DFT results

Formula, Case, Method, Remark, Resistance–area product (RA) [fΩ m²], Average reflection probability R [%], Area-normalized Landauer conductance [×10¹⁵ S/m²]
the fcc Cu(111) / 4 atomic planes of bcc Ta(110) / fcc Cu(111) junction, "listed from the bottom up, matched at 14:10:14 surface cells, strained by up to 2.1%, each crystal's close-packed rows turned from the last one's by 9° then 9°, the two leads twinned", PBEsol + Landauer transport, the same calculation in r2SCAN missed its lab check on sharp joins of pure metals; an idealized interface, 1.27, 58.7, 0.4610